1. Sc4Ga3AlN8 (P3m1, trigonal): PBEsol directionally averaged hole effective mass (harmonic mean) 3.477 m₀